{"formula": "phosphosilicate glass (P/Si molar ratio 0.125, simulated as Si₃₂P₄O₇₄)", "case": "reaction Si-O + HF → Si-F + H-O of one molecule with one Si-O bond, one bond selected for low ETS, r = 1.63 Å, CN(attacked Si) = 4 O, CN(leaving O) = 2 Si, θ(Si–O–Si) = 127°", "xc": "r²SCAN+rVV10", "remark": "this method missed its lab check on reaction energies; the glass is a bond-switching model", "Gibbs free energy of reaction at 25 °C with each gas at 1 bar [eV]": -0.01, "Gibbs free energy of reaction at 400 °C with each gas at 1 bar [eV]": 0.54, "Gibbs free energy of reaction at 900 °C with each gas at 1 bar [eV]": 1.24}
{"formula": "hydrogenated amorphous silicon carbonitride (SiCN:H) with 39% H (modelled as Si36N22C28H54)", "case": "reaction Si-C + H2O → Si-OH + H-C of one molecule with one Si-C bond, at one 1.89 Å bond picked as typical, with the attacked Si bonded to 3 N and 1 C, and the leaving C to 2 H and 2 Si at angles of 107°, 110° and 115° to the bond", "xc": "r²SCAN+rVV10", "remark": "this method missed its lab check on reaction energies; the glass is a bond-switching model", "Gibbs free energy of reaction at 25 °C with each gas at 1 bar [eV]": 0.72, "Gibbs free energy of reaction at 400 °C with each gas at 1 bar [eV]": 1.34, "Gibbs free energy of reaction at 900 °C with each gas at 1 bar [eV]": 2.13}
{"formula": "amorphous carbon-doped silicon oxide (SiCOH) with a methyl/Si molar ratio of two thirds (represented by Si₂₇C₁₈O₄₅H₅₄)", "case": "reaction Si-O + H2 → Si-H + H-O of one molecule with one Si-O bond, one 1.63 Å bond chosen for a low-energy final state, first coordination shell 3 O + 1 C around the attacked Si and 2 Si around the leaving O, whose bond angle is 140°", "xc": "r²SCAN+rVV10", "remark": "this method missed its lab check on reaction energies; the glass is a bond-switching model", "Gibbs free energy of reaction at 25 °C with each gas at 1 bar [eV]": 1.37, "Gibbs free energy of reaction at 400 °C with each gas at 1 bar [eV]": 1.84, "Gibbs free energy of reaction at 900 °C with each gas at 1 bar [eV]": 2.45}
{"formula": "organosilicate glass (SiCOH) with one methyl group to three Si (modelled as Si30C10O55H30)", "case": "reaction Si-CH3 + HCl → Si-Cl + CH4 of one molecule with one Si-CH3 bond, at one 1.83 Å bond picked as typical, with the attacked Si bonded to 3 O and 1 C, and the leaving C to 3 H and 1 Si at angles of 110°, 110° and 112° to the bond", "xc": "r²SCAN+rVV10", "remark": "this method missed its lab check on reaction energies; the glass is a bond-switching model", "ΔrG at 25 °C and gas partial pressures of 1 bar each, with the by-product released as a gas [eV]": -0.89, "ΔrG at 400 °C and gas partial pressures of 1 bar each, with the by-product released as a gas [eV]": -0.84, "ΔrG at 900 °C and gas partial pressures of 1 bar each, with the by-product released as a gas [eV]": -0.75}
{"formula": "amorphous MgSiO3", "case": "reaction Mg-O + HF → Mg-F + H-O of one molecule with one Mg-O bond, at one 3.05 Å bond picked as typical, with the attacked Mg bonded to 5 O, and the leaving O to 2 Si at angles of 77° and 149° to the bond", "xc": "r²SCAN+rVV10", "remark": "this method missed its lab check on reaction energies; a learned potential made the glass; other bonds change too; the search is unsure in glasses with a metal; the attacked bond doesn't fully break; counted from a lower form of the glass", "Gibbs free energy of reaction at 25 °C with each gas at 1 bar [eV]": 0.70, "Gibbs free energy of reaction at 400 °C with each gas at 1 bar [eV]": 1.28, "Gibbs free energy of reaction at 900 °C with each gas at 1 bar [eV]": 2.01}
{"formula": "silicon-rich a-SiN:H ([H] = 13 at.%, cell composition Si₅₂N₅₆H₁₆)", "case": "reaction Si-H + HF → Si-F + H2 of one molecule with one Si-H bond, at one 1.49 Å bond picked for a low transition state, with the attacked Si bonded to 1 H, 2 N and 1 Si, and the leaving H to 1 Si", "xc": "r²SCAN+rVV10", "remark": "this method missed its lab check on reaction energies; the glass is a bond-switching model", "ΔrG at 25 °C and gas partial pressures of 1 bar each, with the by-product released as a gas [eV]": -1.55, "ΔrG at 400 °C and gas partial pressures of 1 bar each, with the by-product released as a gas [eV]": -1.47, "ΔrG at 900 °C and gas partial pressures of 1 bar each, with the by-product released as a gas [eV]": -1.39}
{"formula": "vitreous TiO₂", "case": "reaction Ti-O + HF → Ti-F + H-O of one molecule with one Ti-O bond, single reaction site picked for a low TS: breaking bond 1.88 Å, first shell of attacked Ti 6 O, first shell of leaving O 3 Ti, angles to the bond at leaving atom 94° and 131°", "xc": "r²SCAN+rVV10", "remark": "this method missed its lab check on reaction energies; a learned potential made the glass; other bonds change too; the search is unsure in glasses with a metal; the attacked bond doesn't fully break", "Gibbs free energy of reaction at 25 °C with each gas at 1 bar [eV]": 0.03, "Gibbs free energy of reaction at 400 °C with each gas at 1 bar [eV]": 0.60, "Gibbs free energy of reaction at 900 °C with each gas at 1 bar [eV]": 1.34}
{"formula": "amorphous SiO2 of ordinary density, built by bond switching", "case": "reaction Si-O + NH3 → Si-NH2 + H-O of one molecule with one Si-O bond, at one 1.62 Å bond picked as typical, with the attacked Si bonded to 4 O, and the leaving O to 2 Si at an angle of 157° to the bond", "xc": "r²SCAN+rVV10", "remark": "this method missed its lab check on reaction energies; the glass is a bond-switching model", "Gibbs free energy of reaction at 25 °C with each gas at 1 bar [eV]": 1.79, "Gibbs free energy of reaction at 400 °C with each gas at 1 bar [eV]": 2.38, "Gibbs free energy of reaction at 900 °C with each gas at 1 bar [eV]": 3.11}
{"formula": "vitreous SrTiO₃", "case": "reaction Ti-O + H2O → Ti-OH + H-O of one molecule with one Ti-O bond, for cleavage of an individual 1.76 Å Ti–O bond chosen for a low-lying transition state, target Ti bearing 5 O, departing O shared by 1 Ti and 2 Sr at 96° and 141° to that bond", "xc": "r²SCAN+rVV10", "remark": "this method missed its lab check on reaction energies; a learned potential made the glass; other bonds change too; the search is unsure in glasses with a metal; the attacked bond doesn't fully break", "Gibbs free energy of reaction at 25 °C with each gas at 1 bar [eV]": -0.49, "Gibbs free energy of reaction at 400 °C with each gas at 1 bar [eV]": 0.15, "Gibbs free energy of reaction at 900 °C with each gas at 1 bar [eV]": 0.96}
{"formula": "vitreous HfO₂", "case": "reaction Hf-O + H2 → Hf-H + H-O of one molecule with one Hf-O bond, single reaction site picked for a low TS: breaking bond 2.35 Å, first shell of attacked Hf 6 O, first shell of leaving O 3 Hf, angles to the bond at leaving atom 101° and 139°", "xc": "r²SCAN+rVV10", "remark": "this method missed its lab check on reaction energies; a learned potential made the glass; other bonds change too; the search is unsure in glasses with a metal", "Gibbs free energy of reaction at 25 °C with each gas at 1 bar [eV]": 0.96, "Gibbs free energy of reaction at 400 °C with each gas at 1 bar [eV]": 1.47, "Gibbs free energy of reaction at 900 °C with each gas at 1 bar [eV]": 2.17}
{"formula": "vitreous LaAlO₃", "case": "reaction La-O + H2O → La-OH + H-O of one molecule with one La-O bond, at a representative 2.5 Å La–O bond, with the attacked La coordinated by 8 O, and the leaving O by 1 Al and 3 La at 92°, 98° and 104° to that bond", "xc": "r²SCAN+rVV10", "remark": "this method missed its lab check on reaction energies; a learned potential made the glass; other bonds change too; the search is unsure in glasses with a metal; the attacked bond doesn't fully break", "Gibbs free energy of reaction at 25 °C with each gas at 1 bar [eV]": 0.20, "Gibbs free energy of reaction at 400 °C with each gas at 1 bar [eV]": 0.82, "Gibbs free energy of reaction at 900 °C with each gas at 1 bar [eV]": 1.60}
{"formula": "SiBCN (amorphous, 8 at% H, model formula Si₂₈B₂₄N₅₄C₈H₁₀)", "case": "reaction Si-N + NH3 → Si-NH2 + H-N of one molecule with one Si-N bond, for one representative 1.75 Å Si–N bond, attacked Si coordinated by 4 N, leaving N by 3 Si, at 99° and 125° to the breaking bond", "xc": "r²SCAN+rVV10", "remark": "this method missed its lab check on reaction energies; the glass is a bond-switching model; this glass's gap and easiest reactions may be those of defects; the attacked bond doesn't fully break; the search may have missed a lower form", "Gibbs free energy of reaction at 25 °C with each gas at 1 bar [eV]": 4.33, "Gibbs free energy of reaction at 400 °C with each gas at 1 bar [eV]": 4.97, "Gibbs free energy of reaction at 900 °C with each gas at 1 bar [eV]": 5.79}
{"formula": "a-SiOC (9 at.% C, H-free, Si₄₂C₁₀O₆₄ supercell)", "case": "reaction Si-C + HF → Si-F + H-C of one molecule with one Si-C bond, at one 1.97 Å Si–C bond selected for a low transition-state energy, attacked Si coordinated by 2 O and 2 C, leaving C by 4 Si at 84°, 104° and 129° to that bond", "xc": "r²SCAN+rVV10", "remark": "this method missed its lab check on reaction energies; the glass is a bond-switching model", "Gibbs free energy of reaction at 25 °C with each gas at 1 bar [eV]": -0.30, "Gibbs free energy of reaction at 400 °C with each gas at 1 bar [eV]": 0.31, "Gibbs free energy of reaction at 900 °C with each gas at 1 bar [eV]": 1.11}
{"formula": "vitreous HfSiO₄", "case": "reaction Hf-O + NH3 → Hf-NH2 + H-O of one molecule with one Hf-O bond, for one representative 2.16 Å Hf–O bond, attacked Hf coordinated by 7 O, leaving O by 3 Hf, at 90° and 147° to the breaking bond", "xc": "r²SCAN+rVV10", "remark": "this method missed its lab check on reaction energies; a learned potential made the glass; other bonds change too; the search is unsure in glasses with a metal; the attacked bond doesn't fully break", "Gibbs free energy of reaction at 25 °C with each gas at 1 bar [eV]": 1.09, "Gibbs free energy of reaction at 400 °C with each gas at 1 bar [eV]": 1.75, "Gibbs free energy of reaction at 900 °C with each gas at 1 bar [eV]": 2.59}
{"formula": "amorphous Si2N2O", "case": "reaction Si-N + NH3 → Si-NH2 + H-N of one molecule with one Si-N bond, at one 1.72 Å bond picked as typical, with the attacked Si bonded to 4 N, and the leaving N to 3 Si at angles of 118° and 128° to the bond", "xc": "r²SCAN+rVV10", "remark": "this method missed its lab check on reaction energies; a learned potential made the glass; other bonds change too; the attacked bond doesn't fully break", "Gibbs free energy of reaction at 25 °C with each gas at 1 bar [eV]": 1.99, "Gibbs free energy of reaction at 400 °C with each gas at 1 bar [eV]": 2.67, "Gibbs free energy of reaction at 900 °C with each gas at 1 bar [eV]": 3.54}
{"formula": "vitreous Si₃N₄", "case": "reaction Si-N + HF → Si-F + H-N of one molecule with one Si-N bond, for one representative 1.74 Å Si–N bond, attacked Si coordinated by 4 N, leaving N by 3 Si, at 109° and 130° to the breaking bond", "xc": "r²SCAN+rVV10", "remark": "this method missed its lab check on reaction energies; a learned potential made the glass; the molecule splits at another bond first; the attacked bond doesn't fully break", "Gibbs free energy of reaction at 25 °C with each gas at 1 bar [eV]": 0.76, "Gibbs free energy of reaction at 400 °C with each gas at 1 bar [eV]": 1.37, "Gibbs free energy of reaction at 900 °C with each gas at 1 bar [eV]": 2.16}
{"formula": "organosilicate glass (SiCOH) with 25% of its bridges as Si-CH₂-Si (Si₃₂C₁₆O₄₈H₃₂ model)", "case": "reaction Si-O + HBr → Si-Br + H-O of one molecule with one Si-O bond, attack at the Si of one SiO4 unit, 1.62 Å bond taken as typical, leaving O shared by 2 Si with a bridging angle of 144°", "xc": "r²SCAN+rVV10", "remark": "this method missed its lab check on reaction energies; the glass is a bond-switching model; the attacked bond doesn't fully break", "Gibbs free energy of reaction at 25 °C with each gas at 1 bar [eV]": 1.46, "Gibbs free energy of reaction at 400 °C with each gas at 1 bar [eV]": 2.04, "Gibbs free energy of reaction at 900 °C with each gas at 1 bar [eV]": 2.79}
{"formula": "organosilicate glass (SiCOH) with one methyl group to each Si (modelled as Si22C22O33H66)", "case": "reaction Si-CH3 + NH3 → Si-NH2 + CH4 of one molecule with one Si-CH3 bond, at one 1.84 Å bond picked for a low transition state, with the attacked Si bonded to 3 O and 1 C, and the leaving C to 3 H and 1 Si at angles of 111°, 111° and 112° to the bond", "xc": "r²SCAN+rVV10", "remark": "this method missed its lab check on reaction energies; the glass is a bond-switching model", "ΔrG at 25 °C and gas partial pressures of 1 bar each, with the by-product released as a gas [eV]": -0.73, "ΔrG at 400 °C and gas partial pressures of 1 bar each, with the by-product released as a gas [eV]": -0.68, "ΔrG at 900 °C and gas partial pressures of 1 bar each, with the by-product released as a gas [eV]": -0.61}
{"formula": "amorphous Hf2Si2O5N2", "case": "reaction Hf-O + HF → Hf-F + H-O of one molecule with one Hf-O bond, at one 1.96 Å bond picked for a low product, with the attacked Hf bonded to 6 O, and the leaving O to 2 Hf at an angle of 147° to the bond", "xc": "r²SCAN+rVV10", "remark": "this method missed its lab check on reaction energies; a learned potential made the glass; other bonds change too; the search is unsure in glasses with a metal; the molecule splits at another bond first; the attacked bond doesn't fully break", "Gibbs free energy of reaction at 25 °C with each gas at 1 bar [eV]": -2.20, "Gibbs free energy of reaction at 400 °C with each gas at 1 bar [eV]": -1.61, "Gibbs free energy of reaction at 900 °C with each gas at 1 bar [eV]": -0.85}
{"formula": "fluorosilicate glass (SiOF) with 7% F (modelled as Si36F8O68)", "case": "reaction Si-O + H2 → Si-H + H-O of one molecule with one Si-O bond, at one 1.62 Å bond picked for a low transition state, with the attacked Si bonded to 1 F and 3 O, and the leaving O to 2 Si at an angle of 135° to the bond", "xc": "r²SCAN+rVV10", "remark": "this method missed its lab check on reaction energies; the glass is a bond-switching model", "Gibbs free energy of reaction at 25 °C with each gas at 1 bar [eV]": 1.32, "Gibbs free energy of reaction at 400 °C with each gas at 1 bar [eV]": 1.78, "Gibbs free energy of reaction at 900 °C with each gas at 1 bar [eV]": 2.38}
{"formula": "vitreous La₂Si₂O₇", "case": "reaction La-O + H2O → La-OH + H-O of one molecule with one La-O bond, one representative scissile bond (2.51 Å), attacked La centre bound to 7 O, leaving-group O bound to 1 Si and 2 La at 97° and 136° to the scissile bond", "xc": "r²SCAN+rVV10", "remark": "this method missed its lab check on reaction energies; a learned potential made the glass; other bonds change too; the search is unsure in glasses with a metal", "Gibbs free energy of reaction at 25 °C with each gas at 1 bar [eV]": 0.67, "Gibbs free energy of reaction at 400 °C with each gas at 1 bar [eV]": 1.30, "Gibbs free energy of reaction at 900 °C with each gas at 1 bar [eV]": 2.10}
{"formula": "SiOCN (amorphous, 11 at% H, model formula Si₄₀O₄₀N₁₈C₁₀H₁₄)", "case": "reaction Si-N + NH3 → Si-NH2 + H-N of one molecule with one Si-N bond, at one 1.75 Å bond picked for a low transition state and for a low product, with the attacked Si bonded to 2 O and 2 N, and the leaving N to 3 Si at angles of 125° and 126° to the bond", "xc": "r²SCAN+rVV10", "remark": "this method missed its lab check on reaction energies; the glass is a bond-switching model", "Gibbs free energy of reaction at 25 °C with each gas at 1 bar [eV]": -0.57, "Gibbs free energy of reaction at 400 °C with each gas at 1 bar [eV]": 0.01, "Gibbs free energy of reaction at 900 °C with each gas at 1 bar [eV]": 0.71}
{"formula": "a-SiCN:H with 21 at.% H (modeled as Si₄₆N₃₂C₂₆H₂₈)", "case": "reaction Si-N + H2O → Si-OH + H-N of one molecule with one Si-N bond, for one representative 1.79 Å Si–N bond, attacked Si coordinated by 4 N, leaving N by 3 Si, at 115° and 124° to the breaking bond", "xc": "r²SCAN+rVV10", "remark": "this method missed its lab check on reaction energies; the glass is a bond-switching model; this glass's gap and easiest reactions may be those of defects", "Gibbs free energy of reaction at 25 °C with each gas at 1 bar [eV]": 1.99, "Gibbs free energy of reaction at 400 °C with each gas at 1 bar [eV]": 2.65, "Gibbs free energy of reaction at 900 °C with each gas at 1 bar [eV]": 3.52}
{"formula": "B- and P-doped silica glass with B:P:Si = 3:2:14 (simulated as Si₂₈B₆P₄O₇₅)", "case": "reaction Si-O + HF → Si-F + H-O of one molecule with one Si-O bond, one bond selected for low ETS, r = 1.6 Å, CN(attacked Si) = 4 O, CN(leaving O) = 2 Si, θ(Si–O–Si) = 138°", "xc": "r²SCAN+rVV10", "remark": "this method missed its lab check on reaction energies; the glass is a bond-switching model", "Gibbs free energy of reaction at 25 °C with each gas at 1 bar [eV]": 0.17, "Gibbs free energy of reaction at 400 °C with each gas at 1 bar [eV]": 0.74, "Gibbs free energy of reaction at 900 °C with each gas at 1 bar [eV]": 1.49}